Calculated properties

GGA-PBEsol gives SrBaF2I2 (R-3m) an a of 4.261 Å, a c lattice constant of 36.16 Å, a ρ of 4.527 g/cm3, an average distance from each atom to its closest neighbor of 2.949 Å and a shortest interatomic distance d_min of 2.571 Å.

LDA predicts that the (11-20) surface of sodium ferrite (R-3m) (d_slab = 7.1 Å) (remark: doubtful) has a DOS within ~0.2 eV of E_F of 0.704 states/eV per atom and a spin polarization near E_F of -58.06 %.

GGA-PBE predicts that BaFeCoAs2 (I-4m2) has a computed bandgap energy of 0.00 eV.

PW91 predicts that ZnTl2I2Cl2 (P2_1) (remark: doubtful: it includes the strain energy of another functional's geometry) has a Tl2ZnI4–Tl2ZnCl4 mixing energy (P21 endmembers as reference) of 5.172 meV/atom.

GGA-PBE gives a neutral Hf vacancy in HfZrO4 (Pban) (24-atom cell, from the pure elements) an energy of formation of 16.13 eV.

MACE-MPA-0+D3(BJ) (machine-learned potential) gives MgIn6HfO12 (C2) a cell volume per atom of 15.1 A^3/atom.

PBE+D3(BJ) predicts that a neutral Bi vacancy (site 3 of 3) in BiTe (P-3m1) (36-atom cell) has a maximum local spin moment of 0.093 μ_B.

HSE gives a sheet of In8Te4Se3S a computed bandgap energy of 1.85 eV.

GGA-PBE gives a Ta atom occupying a Zr lattice site (Ta_Zr) in TiZrHfN3 (P3m1) (1/4 substitution) (remark: doubtful: it includes the strain energy of another functional's geometry) a substitution energy of 1.67 eV.

LDA gives fluorite-type platinum dialuminide (Fm-3m) a DOS within ~0.4 eV of E_F of 0.387 states/eV per atom.

GGA-PBE predicts that the (11-20) surface of TaGaC2 (R3m) (d_slab = 3.4 Å) has a surface energy per unit area of 1.75 J m⁻².

GGA-PBEsol gives hcp Fe (P63/mmc) an a of 2.429 Å, a c lattice constant of 3.840 Å, a ρ of 9.450 g/cm3, an average distance from each atom to its closest neighbor of 2.378 Å and a shortest interatomic distance d_min of 2.378 Å. Measurements on Fe (phase not stated) find a density of 7900 kg/m³ (100 K).

r²SCAN gives the (010) surface of HfNbAl6 (C2/m) (9.7 Å film) a DOS within ~0.2 eV of E_F of 0.478 states/eV per atom.

HSE gives the (100) surface of zirconium titanate (Pmn2_1) (d_slab = 3.9 Å) an ionization potential of 8.66 eV.

HSE gives ZrSn3S4Se4 (P3m1) a computed maximum gap around the Fermi energy of 0.837 eV and a computed gap between the highest occupied and lowest unoccupied levels of 0.837 eV.

r²SCAN predicts that a sheet of BiSbSe3 (R3m) (2 monolayers) has a computed minimum direct energy gap of 0.657 eV.